Computed values

RbK2TaSe4 (I-42m) by r2SCAN+rVV10 => me* in the ab plane 1.1 m0, me*[001] 0.87 m0
Mn3Cr2Sb(PO4)6 (P1) by r2SCAN+U => electron mass 6° off the [111̄] direction 2.4 m0, electron mass 9° off the [11̄1] direction 5.5 m0
Ga₂CaS₄ (Fddd) by r2SCAN => me*[001] 0.50 m0, electron mass parallel to the a-axis 0.67 m0, effective electron mass in the b direction 1.6 m0
AcIBr₂ (Cmcm) by r2SCAN+rVV10 => electron mass parallel to the a-axis 0.54 m0, effective electron mass in the b direction 0.57 m0, me*[001] 0.70 m0
CrNa₃H₇ (Cm) by r2SCAN => electron mass 18° off the a-axis 0.96 m0, effective mass of electrons at an angle of 18° to the normal of the ab plane 1.1 m0
Nd₂LaNa₃Te₆ (C2/m) by r2SCAN+rVV10 => effective mass of electrons at an angle of 2° to the normal of the ab plane 0.55 m0, electron effective mass perpendicular to that direction 0.43 m0
NaPbP3O9 (P-1) by r2SCAN => effective mass mn* for electrons 16° away from the c axis 1.1 m0, electron mass in a direction 14° away from the perpendicular to the b–c plane 2.1 m0, me* at 16° from the (010) plane normal 4.6 m0
PuOF₂ (C2/c) by r2SCAN => effective mass mn* for electrons 10° away from the c axis 5.0 m0, effective electron mass in the b direction 13 m0, electron mass in a direction 10° away from the perpendicular to the b–c plane 18 m0